Computed values

Formula; Symmetry; Theory; Unscreened Drude plasma energy [eV]; Lowest principal unscreened plasma frequency [eV]; Lowest-energy plasmon [eV]; Solar absorptance α_s (opaque) [%]; Visible transmittance T_vis at a film thickness of 10 nm [%]; Spectral width of the hyperbolic regime [eV]
NbRh4Zn3; No. 123; DFT (r2SCAN); 3.71; 3.51; 13.98; 44; 15; 0.00